Task: estimate the HSE06 hybrid DFT result for a 2D form of zirconium vanadium telluride (ZrV₂Te₆).
Answer: DOS near EF (about ±0.4 eV) 0.302 states/eV per atom, spin polarization near the Fermi level 20.58 % and maximum local spin moment 1.967 Bohr magnetons